Simulation summary

RhF<sub>6</sub>* → RhF<sub>5</sub>* + F* on Rh(111) precovered with 9.9 Si/nm², cell cross-section 1.01 nm^2
functional: rev-vdW-DF2
remark: this method missed its lab check on clean surfaces' barriers; further bonds break past the saddle
E<sub>TS</sub> relative to the gas-phase reactant: -7.34 eV
change in apparent activation energy relative to the clean surface, both measured from the gas phase: -3.57 eV